DFT results

Within r2SCAN+rVV10, C10ZnMn2O10 (space group P-1) is found to have an average volume per atom of 14.2 Å^3/atom.
Within DFT-PBEsol, Sn3SiO8 (space group C222) is found to have a GH of 61.58 GPa, a Young's modulus (Voigt–Reuss–Hill average) of 164.6 GPa, a Poisson's ratio (Hill) of 0.337, a longitudinal acoustic velocity (polycrystalline average) of 6.599 km s⁻¹ and a S-wave velocity of the polycrystalline material of 3.275 km s⁻¹.
Within r2SCAN+rVV10, PdTeO3 (space group P2_1/m) (-1% isotropic strain within the (001) plane) is found to have a lowest photon energy hν with α ≥ 10 μm⁻¹ of 2.033 eV, a reflectance at 589 nm of 25.69 %, a real part of the complex refractive index at 589 nm of 2.928, an imaginary part of the refractive index at 589 nm of 0.574, a real part of the complex refractive index at 193 nm of 1.957 and an imaginary part of the refractive index at 193 nm of 1.389.
Nb2CrHfC4 (space group C2/m) (ISPIN = 1) was studied in DFT (r2SCAN), where its D(E) averaged from about 0.4 eV below to about 0.4 eV above EF equals 0.551 states/eV per atom.